First-principles data

We ran r2SCAN on Y at a Σ = 7 (321)[$\bar{1}$11] symmetric tilt boundary in BCC Mo (solute swapped for a Mo atom 3.6 Å from the plane of the boundary, one per 0.93 nm² of boundary area) (remark: this method missed its lab check) and found that its solute segregation energy, referenced to a substitutional site in bulk Mo (negative values favour segregation) is -0.23 eV.
When the aqueous cleavage of the Si-N bond of SiF3-N(CH3)2 (a cluster model of SiCN) by F⁻ (3 further explicit waters, etchant at 1 mol/L, associative path) is calculated with ωB97M-V/C-PCM//B3LYP-D4 (remark: this method missed its lab check), the reactant-complex free energy at 25 °C, referenced to the free reactants is 46.4 kJ/mol, the Gibbs free energy of the first intermediate (adduct) relative to the separated reactants at 25 °C is -16.1 kJ/mol, the Gibbs energy ΔG of the 2nd intermediate (addition complex) relative to the infinitely separated reactants at 25 °C is 7.6 kJ/mol, the ΔG(INT3, adduct) vs. separated reactants at 25 °C is -79.1 kJ/mol, the Gibbs free energy of the fourth transition state (Si-N bond cleavage) relative to the separated reactants at 25 °C is -44.3 kJ/mol and the Gibbs free energy change from the separated reactants to the product complex at 25 °C is -81.2 kJ/mol.
When interstitial Ni in wurtzite ZnO [P63mc] (charge +2, 2 unpaired electrons, no free-carrier scattering, 1e20 defects/cm³, averaged over directions) is calculated with r²SCAN + T-matrix and Boltzmann transport (remark: this method missed its lab check on dopants that give free carriers; the defect's scattering is probably a little low; leaves out scattering by the defect's spin or reorientation), the κ$_{L}$ at 200 K is 41.9 W/m·K, the κ$_{L}$ at 400 K is 22.2 W/m·K and the κ$_{L}$ at 600 K is 14.9 W/m·K.
When the bound P–vacancy pair, with the vacancy on the C site, in WC [P$\bar{6}$m2] is calculated with PBEsol on rescaled r²SCAN geometries (remark: not checked against measurements; the small cell strains the interstitial, raising its energy), the log₁₀(N$_{vac}$/N$_{host}$) for a trapped P fraction of 0.5 at T = 100 °C is -99.6, the log₁₀(N$_{vac}$/N$_{host}$) for a trapped P fraction of 0.5 at T = 400 °C is -55.0 and the log₁₀(N$_{vac}$/N$_{host}$) for a trapped P fraction of 0.5 at T = 800 °C is -34.3.
We ran r2SCAN on vacancy-mediated migration of Cr in PtAl$_{2}$ [Fm$\bar{3}$m] (substitutional on the Al site, paired with V_Al) (remark: not checked against measurements) and found that its vacancy–solute binding energy, positive for attraction is -0.02 eV.
When the band of the O-H stretch of hydrogen-bonded OH bonded to two Al (2 modes per cell) at the reacting site before the step O-H* + Ru(EtCp)2 → O-Ru(EtCp)* + EtCpH on hydroxylated α-Al2O3(0001), with 15.3 bridging OH per nm² (1.4 nm² cell) is calculated with r²SCAN+rVV10 (remark: such values missed their lab check in r2SCAN+rVV10), the harmonic vibrational frequency (intensity-weighted average) is 3583 cm^-1 and the harmonic wavenumber ν̃ of the deuterated analogue (D instead of H) is 2608 cm^-1.
We ran DD-RSH-CAM on As on Zn's site in MgZn7Se8 [F-43m] (an ordered alloy, on the 4b site with 4 Se neighbours at a mean 2.47 Å) (remark: a charge may not be stable) and found that its highest stable charge q is 3 e.
We ran rev-vdW-DF2 on r²SCAN+rVV10 geometries on Ir single atom on free-standing 1L h-BN with a four-atom vacancy cluster (one N plus three neighbours) terminated by 6 H, one per rim atom (remark: the same calculation in r2SCAN+rVV10 missed its lab check) and found that its transition-state energy relative to the isolated atom, for passage through the sheet is -1.18 eV and its transition-state energy for passing through the sheet, relative to an adatom on the pristine sheet is -0.18 eV.
When one nitrogen atom introduced into the amorphous Ta$_{75}$Si$_{25}$ structure (for 50% equilibrium filling of the most stable site under ideal N$_{2}$ gas, averaged over the simulated samples) is calculated with PBEsol on rescaled r²SCAN geometries (remark: not checked against measurements; the glass itself settled at a site, which makes this unsure; a most stable site has a host atom moved to another place, and a lower one may have been missed; a learned potential made the glass), the log₁₀(P$_{gas}$/1 bar) at T = 25 °C is -98.8, the log₁₀(P$_{gas}$/1 bar) at T = 100 °C is -77.1 and the log₁₀(P$_{gas}$/1 bar) at T = 400 °C is -38.7.
When the encounter complex for gas-phase conversion of ZrH$_{2}$Cl$_{2}$ and SiH$_{4}$ into ZrH$_{3}$Cl and SiH$_{3}$Cl by ligand exchange (multiplicity = 1) is calculated with ωB97M-V//ωB97X-D3(BJ) (remark: not checked against measurements), the ΔH_298 with respect to the isolated reactants is -37.1 kJ/mol.
When a Ga atom (bonded to 4 O at 1.83 to 1.88 Å) (the lower in coupling of 2 such) in gallium zinc oxide (amorphous, 1 Ga per 1 Zn) (pristine, quenched model 3) is calculated with HSE06 on r²SCAN geometries (remark: such values missed their lab check; a learned potential made the glass), the ⁷¹Ga NMR quadrupolar coupling parameter C_Q is 10.9 MHz.
When ZB ZnO containing indium dopants on 12.5% of cation sites and compensating cation vacancies at a site fraction of 6.25% (cell and ions relaxed to zero stress, single Zn$_{39}$In$_{6}$O$_{48}$ SQS cell) is calculated with r²SCAN+rVV10, the Bader charge of Zn (average) is 1.28 e, the Bader charge of In (average) is 1.87 e and the Bader charge of O (average) is -1.27 e.
We ran r2SCAN on an In atom (bonded to 6 O; to 5 O without the defect; 3.44 Å from the defect) at an O vacancy holding two H (charge +2; as one H on metal and a hydroxyl; the missing O was bonded to 3 In; nearest metals In at 2.2 Å, In at 2.3 Å, In at 2.4 Å, In at 3.2 Å and In at 3.2 Å) in amorphous In$_{2}$O$_{3}$ (a-In$_{2}$O$_{3}$) (remark: such values missed their lab check, which had only other elements; a learned potential made the glass) and found that its QCC C_Q for In-115 is -324 MHz and its EFG asymmetry parameter η is 0.44.
We ran r²SCAN+rVV10 on the band of the bend of SiH bonded to three Si (10 modes per cell) at the reacting site before the step Si-H* + Ir(acac)3 → Si-Ir(acac)2* + Hacac on dimerized Si(100) slab (2×1 reconstruction, one terminal H per dimer atom) (supercell cross-section 1.2 nm²) and found that its harmonic vibrational frequency (intensity-weighted average) is 622 cm^-1 and its harmonic wavenumber ν̃ of the deuterated analogue (D instead of H) is 460 cm^-1.
When the reaction Si-H + HBr → Si-Br + H2 of one molecule with one Si-H bond in hydrogenated amorphous silicon (a-Si:H) containing 10% hydrogen (H$_{12}$Si$_{108}$ supercell) (scissile Si–H bond of 1.49 Å, picked for low TS energy, attacked Si bound to H at 1.49 Å and Si at 2.37, 2.42, 2.48 Å, leaving H bound to 1 Si) is calculated with PBE0-D3(BJ) on r²SCAN+rVV10 geometries (remark: the same calculation in r2SCAN+rVV10 missed its lab check on reaction energies; a learned potential made the glass; some cells of the glass have a lower form), the E$_{products}$ − E$_{reactants}$ (free molecule and empty glass as reactants, byproduct removed to the gas phase) is -0.97 eV.
When Al(CH$_{3}$)$_{3}$ adsorbed on the (10$\bar{1}$5) surface of Ru precovered with 2.4 Me-amd per nm² (1.69 nm² cell, Me-amd: N,N'-dimethylacetamidinate) is calculated with optB88-vdW//rev-vdW-DF2 (remark: the same calculation in rev-vdW-DF2 missed its lab check on clean surfaces; an adsorbed state may be short-lived; it may split as it lands), the adsorption energy E$_{ads}$ (negative = bound) is -2.01 eV.